How well do first-principles methods describe CsClO4 (Pnma)?

### Density
| source | value | notes |
|---|---|---|
| r2SCAN meta-GGA | 3.32 g/cm³ | calculated |
| experiment | 3.327 g/cm³ | orthorhombic, 277 K |
| experiment | 3.317 g/cm³ | 277 K |
| experiment | 3.33 g/cm³ | 277 K |

### Formation energy
| source | value | notes |
|---|---|---|
| r2SCAN meta-GGA | -0.752 eV/atom | calculated |
| experiment | -434.4 kJ/mol, or -0.7504 eV/atom | formation enthalpy, H0_2, 298.15 K |
| experiment | -443.1 kJ/mol, or -0.7654 eV/atom | formation enthalpy, 298 K |
| experiment | -434.7 kJ/mol, or -0.7509 eV/atom | formation enthalpy, 298 K |

### Bulk modulus
| source | value | notes |
|---|---|---|
| r2SCAN meta-GGA | 15 GPa | calculated |
| experiment | 15 GPa | - |